Computed values

We ran ωB97M-V//ωB97X-D3(BJ) on the gas-phase dissociation CoOBr2⁻ → CoBr2⁻ + O (remark: not checked against measurements; unsure, as CCSD(T) disagrees; the double hybrid and the other functionals disagree) and found that its E_diss at 0 K is 3.44 eV.
We ran ωB97M-V//ωB97X-D3(BJ) on the gas-phase dissociation Ti(OiPr)⁺ → Ti⁺ + OiPr (remark: not checked against measurements; unsure, as CCSD(T) disagrees) and found that its E_diss at 0 K is 4.56 eV.